Calculations on Au₃CuHf₂ (space group P4mm, tetragonal) with HISS yield a D(E) averaged from about 0.2 eV below to about 0.2 eV above EF of 0.346 states/eV per atom.
Calculations on the (010) surface of Y3CoTe (space group P21/m) (3.9 Å film) with hybrid DFT (HSE06) yield a D(E) averaged from about 0.2 eV below to about 0.2 eV above EF of 0.592 states/eV per atom.
With DFT-PBEsol, we obtain for In₅NiRh₄ (space group P4/mmm, tetragonal) a D(E) averaged from about 0.2 eV below to about 0.2 eV above EF of 0.441 states/eV per atom.
With DFT (LDA), we obtain for the Au₃BiSn₃ (0001) surface (space group R3̄, rhombohedral) (12.1 Å film) a D(E) averaged from about 0.2 eV below to about 0.2 eV above EF of 0.563 states/eV per atom.